We ran r²SCAN on AlSrSi5 [Pnma, #62] and found that its transport spin polarization (negative if minority spins dominate) is 0.00 %, its minimum plasma energy ħω_p over all directions is 0.72 eV, its free-carrier plasma frequency along the direction where it is highest is 6.09 eV, its ρλ figure of merit is 37.8 10⁻¹⁶ Ω m², its ρλ figure of merit along the optimum axis is 13.9 10⁻¹⁶ Ω m² and its resistivity scaling figure of merit ρ0 × λ (worst axis) is 368.1 10⁻¹⁶ Ω m².
We ran r²SCAN on Nb3SnK2O9 [Pmm2, #25] and found that its transport spin polarization (negative if minority spins dominate) is 0.00 %, its minimum plasma energy ħω_p over all directions is 0.92 eV, its free-carrier plasma frequency along the direction where it is highest is 2.72 eV, its ρλ figure of merit is 36.5 10⁻¹⁶ Ω m², its ρλ figure of merit along the optimum axis is 24.8 10⁻¹⁶ Ω m² and its resistivity scaling figure of merit ρ0 × λ (worst axis) is 213.6 10⁻¹⁶ Ω m².
When PdRhYSb [P4/nmm, #129] is calculated with r²SCAN, the transport spin polarization (negative if minority spins dominate) is -2 %, the minimum plasma energy ħω_p over all directions is 2.74 eV, the free-carrier plasma frequency along the direction where it is highest is 3.49 eV, the ρλ figure of merit is 21.5 10⁻¹⁶ Ω m², the ρλ figure of merit along the optimum axis is 16.6 10⁻¹⁶ Ω m² and the resistivity scaling figure of merit ρ0 × λ (worst axis) is 25.2 10⁻¹⁶ Ω m².
When In3S4 [C2/m, #12] is calculated with r²SCAN, the transport spin polarization (negative if minority spins dominate) is 0.00 %, the minimum plasma energy ħω_p over all directions is 1.39 eV, the free-carrier plasma frequency along the direction where it is highest is 4.23 eV, the ρλ figure of merit is 34.1 10⁻¹⁶ Ω m², the ρλ figure of merit along the optimum axis is 22.8 10⁻¹⁶ Ω m² and the resistivity scaling figure of merit ρ0 × λ (worst axis) is 200.9 10⁻¹⁶ Ω m².
When Co3Lu5 [P4/ncc, #130] is calculated with PBEsol, the transport spin polarization (negative if minority spins dominate) is 0.00 %.
When Zn2CdAg [Cmcm, #63] is calculated with r²SCAN, the transport spin polarization (negative if minority spins dominate) is 0.00 %, the minimum plasma energy ħω_p over all directions is 8.10 eV, the free-carrier plasma frequency along the direction where it is highest is 8.46 eV, the ρλ figure of merit is 10.3 10⁻¹⁶ Ω m², the ρλ figure of merit along the optimum axis is 9.9 10⁻¹⁶ Ω m² and the resistivity scaling figure of merit ρ0 × λ (worst axis) is 10.9 10⁻¹⁶ Ω m².
We ran r2SCAN+rVV10 on In3Se4 [C2/m, #12] and found that its transport spin polarization (negative if minority spins dominate) is 0.00 %, its rms Fermi velocity is 8.80 10⁵ m/s, its minimum plasma energy ħω_p over all directions is 1.89 eV, its ρλ figure of merit is 34.5 10⁻¹⁶ Ω m², its ρλ figure of merit along the optimum axis is 24.9 10⁻¹⁶ Ω m² and its resistivity scaling figure of merit ρ0 × λ (worst axis) is 114.5 10⁻¹⁶ Ω m².
When NiYCa2 [Cmcm, #63] is calculated with r²SCAN, the transport spin polarization (negative if minority spins dominate) is 0.00 %, the minimum plasma energy ħω_p over all directions is 2.42 eV, the free-carrier plasma frequency along the direction where it is highest is 3.05 eV, the ρλ figure of merit is 23.1 10⁻¹⁶ Ω m², the ρλ figure of merit along the optimum axis is 20.5 10⁻¹⁶ Ω m² and the resistivity scaling figure of merit ρ0 × λ (worst axis) is 29.0 10⁻¹⁶ Ω m².
We ran r2SCAN+rVV10 on InCu [P6/mmm, #191] and found that its transport spin polarization (negative if minority spins dominate) is 0.00 %, its rms Fermi velocity is 9.86 10⁵ m/s, its minimum plasma energy ħω_p over all directions is 6.29 eV, its ρλ figure of merit is 11.6 10⁻¹⁶ Ω m², its ρλ figure of merit along the optimum axis is 10.2 10⁻¹⁶ Ω m² and its resistivity scaling figure of merit ρ0 × λ (worst axis) is 12.5 10⁻¹⁶ Ω m².
We ran r²SCAN on Ag2LiSb [Cmcm, #63] and found that its transport spin polarization (negative if minority spins dominate) is 0.00 %, its minimum plasma energy ħω_p over all directions is 3.50 eV, its free-carrier plasma frequency along the direction where it is highest is 4.63 eV, its ρλ figure of merit is 22.6 10⁻¹⁶ Ω m², its ρλ figure of merit along the optimum axis is 18.6 10⁻¹⁶ Ω m² and its resistivity scaling figure of merit ρ0 × λ (worst axis) is 30.1 10⁻¹⁶ Ω m².
When ScYTe2 [P-3m1, #164] is calculated with r²SCAN, the transport spin polarization (negative if minority spins dominate) is 0.00 %, the minimum plasma energy ħω_p over all directions is 2.83 eV, the free-carrier plasma frequency along the direction where it is highest is 3.71 eV, the ρλ figure of merit is 21.3 10⁻¹⁶ Ω m², the ρλ figure of merit along the optimum axis is 15.8 10⁻¹⁶ Ω m² and the resistivity scaling figure of merit ρ0 × λ (worst axis) is 25.9 10⁻¹⁶ Ω m².
We ran r²SCAN on Al4Ag [R-3m, #166] and found that its transport spin polarization (negative if minority spins dominate) is 0.00 %, its minimum plasma energy ħω_p over all directions is 8.20 eV, its free-carrier plasma frequency along the direction where it is highest is 8.48 eV, its ρλ figure of merit is 9.1 10⁻¹⁶ Ω m², its ρλ figure of merit along the optimum axis is 8.6 10⁻¹⁶ Ω m² and its resistivity scaling figure of merit ρ0 × λ (worst axis) is 9.3 10⁻¹⁶ Ω m².
When NbTiN2 [P63/mmc, #194] is calculated with r²SCAN, the transport spin polarization (negative if minority spins dominate) is 0.00 %, the minimum plasma energy ħω_p over all directions is 3.97 eV, the free-carrier plasma frequency along the direction where it is highest is 3.97 eV, the ρλ figure of merit is 10.8 10⁻¹⁶ Ω m², the ρλ figure of merit along the optimum axis is 10.3 10⁻¹⁶ Ω m² and the resistivity scaling figure of merit ρ0 × λ (worst axis) is 11.0 10⁻¹⁶ Ω m².
We ran r2SCAN+rVV10 on Sn2Te3 [R-3m, #166] and found that its transport spin polarization (negative if minority spins dominate) is 0.00 %, its rms Fermi velocity is 6.41 10⁵ m/s, its minimum plasma energy ħω_p over all directions is 3.67 eV, its ρλ figure of merit is 22.5 10⁻¹⁶ Ω m², its ρλ figure of merit along the optimum axis is 22.4 10⁻¹⁶ Ω m² and its resistivity scaling figure of merit ρ0 × λ (worst axis) is 22.5 10⁻¹⁶ Ω m².
We ran r²SCAN on TaSi2 (tantalum disilicide) [I4/mmm, #139] and found that its transport spin polarization (negative if minority spins dominate) is 0.00 %, its minimum plasma energy ħω_p over all directions is 5.10 eV, its free-carrier plasma frequency along the direction where it is highest is 6.24 eV, its ρλ figure of merit is 12.8 10⁻¹⁶ Ω m², its ρλ figure of merit along the optimum axis is 11.7 10⁻¹⁶ Ω m² and its resistivity scaling figure of merit ρ0 × λ (worst axis) is 15.6 10⁻¹⁶ Ω m².
When tetragonal germanium monophosphide is calculated with r²SCAN, the transport spin polarization (negative if minority spins dominate) is 0.00 %, the minimum plasma energy ħω_p over all directions is 3.09 eV, the free-carrier plasma frequency along the direction where it is highest is 9.78 eV, the ρλ figure of merit is 11.3 10⁻¹⁶ Ω m², the ρλ figure of merit along the optimum axis is 8.0 10⁻¹⁶ Ω m² and the resistivity scaling figure of merit ρ0 × λ (worst axis) is 65.9 10⁻¹⁶ Ω m².
When Sc3CCl3 [I4132, #214] is calculated with r²SCAN, the transport spin polarization (negative if minority spins dominate) is 0.00 %, the minimum plasma energy ħω_p over all directions is 1.80 eV, the free-carrier plasma frequency along the direction where it is highest is 1.80 eV, the ρλ figure of merit is 44.2 10⁻¹⁶ Ω m², the ρλ figure of merit along the optimum axis is 44.2 10⁻¹⁶ Ω m² and the resistivity scaling figure of merit ρ0 × λ (worst axis) is 44.2 10⁻¹⁶ Ω m².
When PtBa4 [Cmmm, #65] is calculated with r2SCAN+rVV10, the transport spin polarization (negative if minority spins dominate) is 5 %, the rms Fermi velocity is 3.69 10⁵ m/s, the minimum plasma energy ħω_p over all directions is 1.81 eV, the ρλ figure of merit is 44.5 10⁻¹⁶ Ω m², the ρλ figure of merit along the optimum axis is 40.0 10⁻¹⁶ Ω m² and the resistivity scaling figure of merit ρ0 × λ (worst axis) is 56.9 10⁻¹⁶ Ω m².
When Er5Si3 [P63/mcm, #193] is calculated with r2SCAN+rVV10, the transport spin polarization (negative if minority spins dominate) is 0.00 %, the rms Fermi velocity is 2.61 10⁵ m/s, the minimum plasma energy ħω_p over all directions is 1.87 eV, the ρλ figure of merit is 39.6 10⁻¹⁶ Ω m², the ρλ figure of merit along the optimum axis is 33.0 10⁻¹⁶ Ω m² and the resistivity scaling figure of merit ρ0 × λ (worst axis) is 44.0 10⁻¹⁶ Ω m².
We ran r²SCAN on Ni2SrGe [R-3m, #166] and found that its transport spin polarization (negative if minority spins dominate) is 0.00 %, its minimum plasma energy ħω_p over all directions is 1.71 eV, its free-carrier plasma frequency along the direction where it is highest is 6.53 eV, its ρλ figure of merit is 11.0 10⁻¹⁶ Ω m², its ρλ figure of merit along the optimum axis is 7.6 10⁻¹⁶ Ω m² and its resistivity scaling figure of merit ρ0 × λ (worst axis) is 87.4 10⁻¹⁶ Ω m².
When TaBeB [C2/m] is calculated with r²SCAN, the transport spin polarization (negative if minority spins dominate) is 0.00 %, the minimum plasma energy ħω_p over all directions is 3.08 eV, the free-carrier plasma frequency along the direction where it is highest is 3.15 eV, the ρλ figure of merit is 39.1 10⁻¹⁶ Ω m², the ρλ figure of merit along the optimum axis is 38.1 10⁻¹⁶ Ω m² and the resistivity scaling figure of merit ρ0 × λ (worst axis) is 40.2 10⁻¹⁶ Ω m².
We ran r²SCAN on C15b SnCu4Mg and found that its transport spin polarization (negative if minority spins dominate) is 0.00 %, its minimum plasma energy ħω_p over all directions is 4.27 eV, its free-carrier plasma frequency along the direction where it is highest is 4.27 eV, its ρλ figure of merit is 23.3 10⁻¹⁶ Ω m², its ρλ figure of merit along the optimum axis is 23.3 10⁻¹⁶ Ω m² and its resistivity scaling figure of merit ρ0 × λ (worst axis) is 23.3 10⁻¹⁶ Ω m².
We ran r²SCAN on AlB2-type beryllium diboride and found that its transport spin polarization (negative if minority spins dominate) is 0.00 %, its minimum plasma energy ħω_p over all directions is 8.52 eV, its free-carrier plasma frequency along the direction where it is highest is 11.98 eV, its ρλ figure of merit is 7.1 10⁻¹⁶ Ω m², its ρλ figure of merit along the optimum axis is 5.3 10⁻¹⁶ Ω m² and its resistivity scaling figure of merit ρ0 × λ (worst axis) is 8.5 10⁻¹⁶ Ω m².
We ran r²SCAN on Ru4ThB4 [I41/acd, #142] and found that its transport spin polarization (negative if minority spins dominate) is 0.00 %, its minimum plasma energy ħω_p over all directions is 1.24 eV, its free-carrier plasma frequency along the direction where it is highest is 1.76 eV, its ρλ figure of merit is 76.2 10⁻¹⁶ Ω m², its ρλ figure of merit along the optimum axis is 64.1 10⁻¹⁶ Ω m² and its resistivity scaling figure of merit ρ0 × λ (worst axis) is 84.2 10⁻¹⁶ Ω m².